Computed values

- cubic MgCuPtAl [F-43m]: HSEsol density of states within about 0.2 eV of the Fermi level 0.242 states/eV per atom, mean Fermi velocity 12.76 10⁵ m/s
- NbPt [Pmma]: HSE06 hybrid DFT volume 16.0 Å³ per atom
- monoclinic ordered FrCs0.5K1.5Cl3 [C2/m]: DFT (PBEsol) formation energy -1.96 eV per atom
- LuSbO4 [I41/a]: DFT (PBEsol) volume 12.0 Å³ per atom